Computed values

Q: What does LDA give for CrPdOSe (Cm) (+2.25% shear strain between [010] and [100])?
A: The mean density of states in a window of roughly ±0.4 eV centred on EF is 0.641 states/eV per atom, the maximum site-projected spin moment is 1.946 μ_B, the E(ε) − E(0) is 0.852 meV/atom and the τ is 0.893 GPa.

Q: What does PBE+D3(BJ) give for ZrSnGe2Se8 (Pmm2, #25) (under an applied pressure of 4 GPa)?
A: The mean density of states in a window of roughly ±0.4 eV centred on EF is 0.440 states/eV per atom.

Task: estimate the PW91 result for TlSe (thallium monoselenide) (I4/mcm, #140) (remark: doubtful).
Answer: mean density of states in a window of roughly ±0.4 eV centred on EF 0.250 states/eV per atom

Task: estimate the LDA result for CdSnO2 (P4mm, #99) (at the lattice parameters of SnZnO2).
Answer: mean density of states in a window of roughly ±0.4 eV centred on EF 0.310 states/eV per atom

Q: What does GGA-PBEsol give for NbW2MoSe8 (Pmm2)?
A: The mean density of states in a window of roughly ±0.4 eV centred on EF is 0.265 states/eV per atom.

Q: What does TPSS give for Co9NbTaTi (Amm2, #38)?
A: The mean density of states in a window of roughly ±0.4 eV centred on EF is 0.964 states/eV per atom, the spin polarization near the Fermi level is -50.05 % and the maximum site-projected spin moment is 0.867 μ_B.

Q: What does GGA-PBE give for NbZrN2 (Pmmn, #59)?
A: The mean density of states in a window of roughly ±0.4 eV centred on EF is 0.352 states/eV per atom.

Q: What does GGA-PBE give for Al2Nb8C3N3 (P-3m1, #164) (+2.25% axial strain along [0001] at fixed cross-section)?
A: The mean density of states in a window of roughly ±0.4 eV centred on EF is 0.416 states/eV per atom, the E(ε) − E(0) is 6.769 meV/atom and the applied uniaxial stress (σ > 0 for tension) is 7.475 GPa.

Task: estimate the GGA-PBE result for NbRu3O8 (R-3) (-1.2% uniaxial strain along [1-100]).
Answer: mean density of states in a window of roughly ±0.4 eV centred on EF 0.675 states/eV per atom, E(ε) − E(0) 1.506 meV/atom and applied uniaxial stress (σ > 0 for tension) -3.719 GPa

Task: estimate the r²SCAN result for filled skutterudite Ru4LaP12 (uniaxial strain ∥ [001]: +1%).
Answer: mean density of states in a window of roughly ±0.4 eV centred on EF 0.211 states/eV per atom, E(ε) − E(0) 1.261 meV/atom and applied uniaxial stress (σ > 0 for tension) 2.608 GPa

Task: estimate the GGA-PBE result for NiPt2Co (Cmmm, #65) (biaxial ε∥ = +0.75%, (100) plane) (remark: not the ground state).
Answer: mean density of states in a window of roughly ±0.4 eV centred on EF 1.514 states/eV per atom and maximum site-projected spin moment 1.887 μ_B

Q: What does GGA-PBE give for SnCoCu2Te4 (C2, #5)?
A: The mean density of states in a window of roughly ±0.4 eV centred on EF is 0.494 states/eV per atom and the maximum site-projected spin moment is 1.846 μ_B.

Task: estimate the GGA-PBE result for Na5In3O4 (Fmmm, #69).
Answer: mean density of states in a window of roughly ±0.4 eV centred on EF 0.309 states/eV per atom

Task: estimate the r²SCAN result for VTa5N6 (P-6, #174).
Answer: mean density of states in a window of roughly ±0.4 eV centred on EF 0.155 states/eV per atom

Q: What does GGA-PBEsol give for ordered Hf0.25Zr0.375Ti0.375N (P2/m, #10) (-4.5% biaxial strain in (001), no Poisson relaxation)?
A: The mean density of states in a window of roughly ±0.4 eV centred on EF is 0.307 states/eV per atom, the E(ε) − E(0) is 116.4 meV/atom and the ⟨σ∥⟩ (tension positive) is -43.49 GPa.

Task: estimate the GGA-PBE result for Al8NiCo2Fe (P4/mmm, #123) (under an applied pressure of 4 GPa).
Answer: mean density of states in a window of roughly ±0.4 eV centred on EF 0.584 states/eV per atom